crystal, system, theory, γ_surf [J/m^2]
spinel zinc aluminum selenide(110) slab, "outermost layer a half-occupied layer of Se, subsurface a half-occupied layer of Al, a half-occupied layer of Se and ZnAlSe2", r2SCAN, 0.66